Computed values

formula & space group & case & method & remark & result \\
\hline
ScPtIn$_2$ & Cmcm & - & PBEsol & without LO-TO splitting & highest optical phonon frequency at Γ 193 cm-1 \\
L12 Fe3Pt & Pm-3m & - & PBEsol+DMFT & - & largest local d moment surviving at long times in the paramagnet 2.269 Bohr magnetons; instantaneous d-shell moment (maximum over sites) 2.639 Bohr magnetons \\
Cd$_4$Hg$_3$S$_5$Se$_2$ & Cm & I substitutional on Se (next to 3 Cd and 1 Hg), 1 in every 6 substituted & LDA & - & calculated E$_{gap}$ (HOMO-LUMO) 0.000 eV \\
MgHgZn2S4 & R3m & (11-20) surface, 5.9 Å film & HSEsol & - & CBM depth below vacuum 3.50 eV \\
Hf$_4$GaSnN$_2$ & P$\bar{6}$m2 & - & r²SCAN & - & density of states within about 0.4 eV of the Fermi energy 0.338 states/eV per atom \\
Fe$_4$Co$_5$Ni$_7$ & P2/m & neutral antisite Fe on the Ni sublattice (site 4 of 4), 32-site supercell, all Δμ = 0 relative to the elemental phases & MACE-MPA-0 (machine-learned potential) & - & defect formation energy 0.29 eV \\
Hf$_4$CuZn & P4/mmm & (110) surface plane, t$_{film}$ = 6.7 Å & r²SCAN & - & density of states within about 0.2 eV of the Fermi energy 1.192 states/eV per atom \\
WMo3S4Te4 & Cm & neutral W-on-Te antisite (site 1 of 4), 24-atom cell, from the pure elements & r²SCAN+rVV10 & - & defect formation energy 4.64 eV \\
Ba$_2$SrBi$_2$ & P$\bar{3}$m1 & - & r²SCAN & - & polycrystalline shear wave velocity 1.380 km s⁻¹; θ$_D$ from the mean sound velocity 129.0 K \\
MgAg$_2$Cu & I$\bar{4}$m2 & neutral antisite Ag on the Mg sublattice, 36-site supercell, all Δμ = 0 relative to the elemental phases & HSE06 & doubtful: it includes the strain energy of another functional's geometry & defect formation energy 0.65 eV \\
Ti$_4$CN$_3$ & P2/c & - & r²SCAN & - & density of states within about 0.4 eV of the Fermi energy 0.340 states/eV per atom \\
Na$_2$PbMnBr$_6$ & R3 & I substitutional on Br (site 1 of 2), 1 in every 18 substituted & r²SCAN+rVV10 & - & total spin moment m$_s$ of the cell 15 Bohr magnetons; maximum local spin moment 4.599 Bohr magnetons \\
TiNbPdZn & P4mm & - & PBEsol & - & bulk modulus B 160 GPa \\
SrLa$_3$Ag$_2$Zn$_2$ & Cm & - & PBEsol & - & density of states within about 0.4 eV of the Fermi energy 0.952 states/eV per atom \\
Sc$_2$CrF$_8$ & C2/m & (110) surface plane, t$_{film}$ = 10.2 Å & PBEsol & - & CBM depth below vacuum 4.48 eV \\
Cs2SnBrI3 & Immm & (100) surface, 8.6 Å film & rMS-RPBEl & doubtful: it includes the strain energy of another functional's geometry & γ$_{surf}$ 0.06 J m-2 \\